First-principles data

Within SOGGA, the (100) surface plane of Ti₂IrGe₂ [P4/mnc] (6.4 Å film) is found to have a density of states within about 0.2 eV of the Fermi level of 0.691 states/eV per atom.
Within PBEsol, the (001) surface plane of AuBiTe [P2₁3] (3.4 Å film) is found to have an ionization potential of 4.86 eV.
Within LDA, an Al dopant on a Zn site (Al(Zn)) in ordered Mg₀.₃₇₅Cd₀.₃₇₅Zn₀.₂₅O [C2/m] (1 in 4) is found to have a theoretical widest gap near the Fermi level of 0.907 eV and a theoretical gap between filled and empty levels of 0.000 eV.
A Zn dopant on an Au site (Zn(Au)) (4-fold site) in Sr₂Au₃Al₄Sb [P-4m2] (1 in 12) was studied in r²SCAN, where its density of states within about 0.4 eV of the Fermi level equals 0.394 states/eV per atom.
Within SOGGA, a neutral vanadium-on-W antisite defect (site 2 of 2) in WVS₂Se₂ [Pm] (24-atom cell, from the pure elements) (remark: doubtful: it includes the strain energy of another functional's geometry) is found to have a defect formation energy of -0.12 eV.
A neutral missing C atom (V(C)) in RuCo₂AlC [P4/mmm] (30-atom cell) was studied in PBEsol, where its density of states within about 0.4 eV of the Fermi level equals 0.875 states/eV per atom, its net spin moment of the cell equals 0.000 μB and its largest spin moment on one atom equals 0.000 μB.
LaY2Ir7Cu2 [C2/m] was studied in r2SCAN+SOC, where its density of states within about 0.4 eV of the Fermi level equals 0.689 states/eV per atom.
The (100) surface plane of UNi₂P₂ [I4/mmm] (7.4 Å film) was studied in LDA, where its density of states within about 0.2 eV of the Fermi level equals 1.496 states/eV per atom, its spin polarisation near the Fermi level equals 46.82 % and its largest spin moment on one atom equals 2.002 μB.